{"formula": "tetragonal SrZrO3", "sg": "I4/mcm", "case": "electrons", "xc": "HSE06 with spin–orbit coupling", "Seebeck coefficient S at T = 600 K and doping concentration 1e+18 cm⁻³ [μV/K]": -641, "Seebeck coefficient S at T = 600 K and doping concentration 1e+19 cm⁻³ [μV/K]": -443, "Seebeck coefficient S at T = 600 K and doping concentration 1e+20 cm⁻³ [μV/K]": -252, "Seebeck coefficient S at T = 600 K and doping concentration 1e+21 cm⁻³ [μV/K]": -97}
{"formula": "clinosafflorite (CoAs2)", "xc": "r2SCAN with spin–orbit coupling", "remark": "The undoped crystal's own electrons and holes change the coefficient by 10 μV/K or more up to 10¹⁸ per cm³ at 300 K, up to 10²⁰ at 600 K and up to 10²⁰ at 900 K, and the second set's often at heavier doping and lower temperature too. Those values, of which some even have their sign reversed, hang on the gap, and on giving electrons and holes the same relaxation time. r2SCAN usually makes a gap too narrow. HSE06 gives these bands a gap of 0.28 eV", "undoped Seebeck coefficient at 300 K in the density-of-states scattering model [μV/K]": 298, "undoped Seebeck coefficient at 600 K in the density-of-states scattering model [μV/K]": 183, "undoped Seebeck coefficient at 900 K in the density-of-states scattering model [μV/K]": 110}
{"formula": "In4HgP4S", "sg": "R3m", "xc": "r2SCAN and r2SCAN+rVV10", "remark": "signs depend on the cell's orientation", "bare electronic contribution to r22 [pm/V]": 2.87, "bare electronic contribution to r51 [pm/V]": 2.65, "bare electronic contribution to r13 [pm/V]": 2.72, "bare electronic contribution to r33 [pm/V]": -3.78}
{"formula": "PbCaBa", "sg": "Pnma", "case": "hole carriers", "xc": "r2SCAN with spin–orbit coupling", "remark": "The undoped crystal's own electrons and holes change the coefficient by 10 μV/K or more up to 10¹⁹ per cm³ at 600 K and up to 10²⁰ at 900 K, and the second set's often at heavier doping and lower temperature too. Those values, of which some even have their sign reversed, hang on the gap, and on giving electrons and holes the same relaxation time. r2SCAN usually makes a gap too narrow. HSE06 gives these bands a gap of 0.38 eV", "Seebeck coefficient S at T = 900 K and doping concentration 1e+18 cm⁻³ [μV/K]": -93, "Seebeck coefficient S at T = 900 K and doping concentration 1e+19 cm⁻³ [μV/K]": -37, "Seebeck coefficient S at T = 900 K and doping concentration 1e+20 cm⁻³ [μV/K]": 216, "Seebeck coefficient S at T = 900 K and doping concentration 1e+21 cm⁻³ [μV/K]": 99}
{"formula": "Pt3Cs2S4", "sg": "Fmmm", "xc": "r2SCAN+rVV10", "single-axis rms displacement u_rms (Cs, 0 K) [angstrom]": 0.048, "single-axis rms displacement u_rms (Pt, 0 K) [angstrom]": 0.034, "single-axis rms displacement u_rms (S, 0 K) [angstrom]": 0.051}
{"formula": "Ba2GaGeN", "sg": "P21/m", "xc": "r2SCAN with spin–orbit coupling", "remark": "The undoped crystal's own electrons and holes change the coefficient by 10 μV/K or more up to 10¹⁹ per cm³ at 300 K, up to 10²⁰ at 600 K and up to 10²⁰ at 900 K, and the second set's often at heavier doping and lower temperature too. Those values hang on the gap, and on giving electrons and holes the same relaxation time. r2SCAN usually makes a gap too narrow. HSE06 gives these bands a gap of 0.37 eV", "undoped electrical conductivity over relaxation time along the third principal axis at 300 K [×10¹⁸ per Ω m s]": 0.099, "undoped electrical conductivity over relaxation time along the third principal axis at 600 K [×10¹⁸ per Ω m s]": 0.73, "undoped electrical conductivity over relaxation time along the third principal axis at 900 K [×10¹⁸ per Ω m s]": 1.7}
{"formula": "Er2Si2O7", "sg": "C2/m", "case": "n-type carriers", "xc": "r2SCAN with spin–orbit coupling", "Seebeck coefficient S at T = 300 K and doping concentration 1e+18 cm⁻³ [μV/K]": -405, "Seebeck coefficient S at T = 300 K and doping concentration 1e+19 cm⁻³ [μV/K]": -215, "Seebeck coefficient S at T = 300 K and doping concentration 1e+20 cm⁻³ [μV/K]": -69}
{"formula": "C6H2NF5", "sg": "Cc", "xc": "r2SCAN+rVV10", "C-projected ⟨ω_ph⟩ [1/cm]": 922, "H-projected ⟨ω_ph⟩ [1/cm]": 1714, "N-projected ⟨ω_ph⟩ [1/cm]": 630, "F-projected ⟨ω_ph⟩ [1/cm]": 360}
{"formula": "SnBa2SbP", "sg": "P21/m", "xc": "r2SCAN with spin–orbit coupling", "remark": "The undoped crystal's own electrons and holes change the coefficient by 10 μV/K or more up to 10¹⁹ per cm³ at 300 K, up to 10²⁰ at 600 K and up to 10²⁰ at 900 K, and the second set's often at heavier doping and lower temperature too. Those values, of which some even have their sign reversed, hang on the gap, and on giving electrons and holes the same relaxation time. r2SCAN usually makes a gap too narrow. HSE06 gives these bands a gap of 0.23 eV", "σ/τ (undoped, 300 K) [×10¹⁸ per Ω m s]": 0.36, "σ/τ (undoped, 600 K) [×10¹⁸ per Ω m s]": 2.0, "σ/τ (undoped, 900 K) [×10¹⁸ per Ω m s]": 4.2}
{"formula": "Y6MnSi2S14", "sg": "P3", "case": "at 600 K", "xc": "DFT-r2SCAN", "third-order force as a percentage of the second-order force for classical thermal displacements": 23, "percent 4-phonon contribution to τ⁻¹ of heat-carrying phonons": 11, "coherence contribution to lattice thermal conductivity in percent": 31}
{"formula": "PdCs2Cl4", "sg": "P4/mmm", "xc": "r2SCAN+rVV10", "mean Cs on-site force constant [N/m]": 32, "mean Pd on-site force constant [N/m]": 221, "mean Cl on-site force constant [N/m]": 75}
{"formula": "TiV2MoO6", "sg": "R3", "xc": "r2SCAN+U and HSE06", "stiffness matrix element C11 [GPa]": 303, "stiffness matrix element C12 [GPa]": 146, "stiffness matrix element C13 [GPa]": 158, "stiffness matrix element C33 [GPa]": 308, "stiffness matrix element C44 [GPa]": 47.2, "stiffness matrix element C14 [GPa]": -6.3}